{"formula": "(001)-oriented rocksalt PbSe surface", "case": "12.3 Å thick layer", "xc": "DFT-HSE06", "valence band maximum below the vacuum level [eV]": 4.69}